r2SCAN meta-GGA gives a (110)-oriented Pt1 Rh1 Sc1 Y1 surface (P4mm, no. 99) (7.0 Å slab) a γ_surf of 1.3 J/m^2.

r2SCAN+SOC predicts that a (110)-oriented Mo3 Ta5 surface (P4/mmm, no. 123) (11.4 Å slab) (remark: doubtful: it includes the strain energy of another functional's geometry) has a γ_surf of 2.7 J/m^2.

r2SCAN+D3(BJ) gives a (001)-oriented Ag2 O4 Se1 surface (Fddd, no. 70) (6.3 Å slab) a γ_surf of 0.5 J/m^2.

r2SCAN+SOC gives the (100) surface of Y4ScAs5 (I4/m) (9.0 Å film) (remark: doubtful: it includes the strain energy of another functional's geometry) a γ_surf of 1.0 J/m^2.

r2SCAN meta-GGA predicts that a (10-10)-oriented Al3 Co1 Ni2 Zr3 surface (P-62m, no. 189) (5.9 Å slab) has a γ_surf of 2.2 J/m^2.

DFT (PBEsol) predicts that a (100)-oriented O1 Sc6 Zr2 surface (C2/m, no. 12) (11.6 Å slab) has a γ_surf of 1.5 J/m^2.

optPBE-vdW gives a (11-20)-oriented Ba1 Ca1 Sn2 Zn2 surface (P-3m1, no. 164) (4.7 Å slab) (remark: doubtful: it includes the strain energy of another functional's geometry) a γ_surf of 0.7 J/m^2.

DFT (PBEsol) gives a (001)-oriented Ge6 Nb2 Ta1 surface (C222, no. 21) (13.5 Å slab) a γ_surf of 2.0 J/m^2.

r2SCAN+SOC gives a (100)-oriented Ru1 Sc2 Zn4 surface (P4/nmm, no. 129) (6.7 Å slab) (remark: doubtful: it includes the strain energy of another functional's geometry) a γ_surf of 1.5 J/m^2.

PET-OMat-S (machine-learned potential) predicts that a (010)-oriented Ag2 Ga1 S3 surface (Cc, no. 9) (17.9 Å slab) has a γ_surf of 0.3 J/m^2.

PET-OMat-S (machine-learned potential) gives a (110)-oriented Mo3 Ta2 Ti1 surface (P4/mmm, no. 123) (6.7 Å slab) a γ_surf of 2.4 J/m^2.

OFR2 gives a (001)-oriented I1 O4 Tl1 surface (I41/a, no. 88) (12.6 Å slab) (remark: doubtful: it includes the strain energy of another functional's geometry) a γ_surf of 0.2 J/m^2.